compound & symmetry & system & theory & result \\
\hline
Cu3Au-type PdCu$_{3}$ & - & - & r2SCAN, from the Fermi surface & mean plasma frequency 7.23 eV \\
Na2[B(OH)4]Cl & P4/nmm & - & r2SCAN+rVV10 & bulk modulus 40 GPa \\
B20 osmium monosilicide & - & - & HSE06, on the structure from r2SCAN, of the electrons alone, at long wavelengths & birefringence in HSE06 0.000; refractive index in HSE06 4.132 \\
AgZn$_{2}$GaS$_{4}$(102) & I$\bar{4}$2m, #121 & - & DFT (r2SCAN) & ionization energy 6.05 eV \\
AgInGeSe4 & I-4 & - & DFT (r2SCAN) & density 5.42 g/cm³; energy above competing phases -9 meV/atom; cohesive energy 3.20 eV/atom \\
Ti$_{3}$PtN & R$\bar{3}$c, #167 & - & PBEsol, harmonic & lowest optical phonon at Γ (negative if imaginary) by PBEsol -24 cm⁻¹; highest phonon at Γ without the LO shift by PBEsol 645 cm⁻¹; lowest phonon among the waves that double the cell (negative if imaginary) by PBEsol 64 cm⁻¹; most imaginary phonon (negative, or 0 if there is none) by PBEsol -24 cm⁻¹; top of the phonon spectrum by PBEsol 645 cm⁻¹ \\
defect chalcopyrite zinc indium selenide & - & - & perturbation theory (r2SCAN) & electronic permittivity, as AMSET was given it 6.8 \\
ordered SnTe$_{0.875}$S$_{0.125}$ & R3m, #160 & - & r2SCAN+rVV10 & calculated band gap 0.00 eV \\
WMo$_{8}$ & I4/mmm, #139 & - & DFT (r2SCAN) & net magnetic moment 0.00 μB/atom \\
NiAs-type titanium monosulfide & - & - & r2SCAN+rVV10 & width of the hyperbolic range of photon energy 0.00 eV; chroma C* 3; lightness L* 79; redness a* 0.00; yellowness b* 3; least plasma energy over polarisations 3.37 eV \\
KCuTe2 & P4/nmm & - & DFT (r2SCAN) & shear modulus 12 GPa; Young's modulus 32 GPa \\
FeNiAl$_{5}$(011) & Amm2, #38 & spin-unpolarized & DFT (r2SCAN) & surface energy 1.65 J/m2 \\